Calculated properties

Compound; Symmetry; Method; Result
GdY2Mg3ZnTl2; Amm2; r²SCAN; atomic volume 24.6 A^3/atom
AcBaP₂Pd₂; P3̄m1, #164; r²SCAN; "wavelength of the dip in R(λ) 450 nm; dip reflectivity R_dip 23 %"